| Crystal | Space group | Case | Functional | Remark | Result | experimental value |
|---|---|---|---|---|---|---|
| Nb2CSb MAX phase(11-20) slab | - | film 5.0 angstroms in thickness | r²SCAN+SOC | - | E_vac − E_F 4.07 eV | - |
| cubic boron phosphide(110) slab | - | film 11.2 angstroms in thickness | r²SCAN+D3(BJ) | doubtful: it includes the strain energy of another functional's geometry | surface formation energy 2.37 J/m² | - |
| silver(001) slab | - | film 10.4 angstroms in thickness | DFT-PBE | - | density of electronic states g(E) within roughly 0.2 eV on either side of the Fermi level 0.261 states/eV per atom | - |
| Sn3Ge5Si4 | P3m1 | V_Ge^0 defect (site 5 of 5), supercell size: 36 atoms | DFT-r2SCAN | - | calculated occupied-unoccupied gap 0.000 eV | - |
| AlPN2 | C2/m | - | rev-vdW-DF2 | - | avg. interlayer spacing 6.606 Å | - |
| ordered Sc0.5Al0.5N | P-4m2 | - | r²SCANh | - | calculated largest spacing between adjacent energy levels near the Fermi level 3.340 eV; calculated occupied-unoccupied gap 3.340 eV | - |
| InGaPSb | P3m1 | (11-20) surface, 6.3 Å film | DFT (LDA) | doubtful: it includes the strain energy of another functional's geometry | surface formation energy 0.63 J/m² | - |
| cubic thorium dioxide | - | N_O defect, 1-in-16 replacement | DFT-r2SCAN | - | substitutional energy 6.08 eV | - |
| SrEuSi2Ge2 | Imm2 | - | DFT-r2SCAN | doubtful | density of electronic states g(E) within roughly 0.4 eV on either side of the Fermi level 0.953 states/eV per atom | - |
| zinc blende tantalum carbide | - | - | DFT-PBEsol | - | a-axis length 4.795 Å; ρ 11.63 g/cm³; ⟨d_NN⟩ 2.076 Å; mean nearest-neighbour (NN) distance of tantalum for a coordination number of 4 2.076 Å | TaC (NaCl type, Fm-3m): density = 14.53 g/cm³ (theoretical (from lattice)) |
| ordered In0.5Ga0.5As | P3m1 | V_As^0 defect (site 3 of 6), supercell size: 48 atoms | DFT-r2SCAN | doubtful: the moment doesn't fit the electron count, so bands are partly filled on this k-mesh | total spin moment per cell 0.763 μ_B; largest local spin magnetic moment μ_spin 0.044 μ_B | - |
| Sn4KP3O12 | R3c | - | DFT-r2SCAN | doubtful: the result may have an error that comes from the set-up or the analysis | effective mass of electrons 1.31 m_0 | - |
| lead(IV) sulfide | I4/mcm | V_Pb^0 defect, supercell size: 24 atoms | DFT-PBEsol | - | calculated largest spacing between adjacent energy levels near the Fermi level 0.357 eV; calculated occupied-unoccupied gap 0.000 eV | - |
| ordered InSe0.75S0.25 | C2/m | ultrathin sheet, layer count 2 | PBE+D3(BJ) | - | ionization potential 5.72 eV | - |
| ordered Ba0.5Sr0.5Cl2 | P4/mmm | - | PBEsol+D3 | - | volume per atom 29.5 Å³ per atom | - |
| alumina(11-20) slab | R-3 | film 7.2 angstroms in thickness | DFT-PBEsol | - | surface formation energy 1.87 J/m² | Al2O3 (phase not stated): mean surface energy = 0.905 J/m² (polycrystal) |
| PtRu3O8 | Cmmm | - | DFT-PBEsol | - | B_0 278 GPa | - |
| GeHf5N8 | Pm | V_N^0 defect (site 4 of 8), supercell size: 28 atoms | DFT-PBEsol | doubtful | total spin moment per cell 0.332 μ_B; largest local spin magnetic moment μ_spin 0.045 μ_B | - |
| GaB2P3 | I-4m2 | Ge substituting for P (next to 2 B), 1 in 15 | DFT-r2SCAN | doubtful: it includes the strain energy of another functional's geometry | substitutional energy 1.32 eV | - |
| PbAl2CaSi(11-20) slab | P3m1 | film 4.3 angstroms in thickness | DFT-PBEsol | - | electron affinity 3.57 eV | - |
| manganese phosphide(001) slab | Pnma | film 8.7 angstroms in thickness | DFT-PBE | doubtful | density of electronic states g(E) within roughly 0.2 eV on either side of the Fermi level 1.253 states/eV per atom | - |
| Ga4Al2Se5S | - | ultrathin sheet | PW91 | doubtful | electron affinity 3.70 eV | - |
| TaNbC | P3m1 | V substituting for Nb, 1 in 9 | DFT-r2SCAN | - | substitutional energy 0.38 eV | - |
| BiSbSeTe2 | Cm | As_Se defect (3-fold site), 1-in-6 replacement | PBEsol+D3(BJ) | - | calculated largest spacing between adjacent energy levels near the Fermi level 0.355 eV; calculated occupied-unoccupied gap 0.000 eV | - |